At the G0W0@ωB97X-D3(BJ)//ωB97X-D3(BJ) level, gaseous NbF5 (name: niobium pentafluoride) (remark: not checked against measurements) shows an IE of occupied level 7, numbered from the top with degenerate levels merged of 36.2 eV, an IE of occupied level 8, numbered from the top with degenerate levels merged of 37.0 eV and an IE of occupied level 9, numbered from the top with degenerate levels merged of 37.7 eV.